Simulation summary

Crystal & Symmetry & Theory & Result \\
\hline
CoPt5Cu4 & P4/mmm, tetragonal & r2SCAN & nearest-neighbour Co–Pt distance 2.63 angstrom; nearest-neighbour Pt–Cu distance 2.63 angstrom \\
Sc6Ir5Cu & Immm, orthorhombic & r2SCAN & C44 79.3 GPa; C55 26.1 GPa; C66 78.5 GPa \\
Zr3In & Pm-3n, cubic & r2SCAN & B0 101 GPa \\
MoNi14Pt & Amm2, orthorhombic & r2SCAN & magnetization M 0.54 μB/atom \\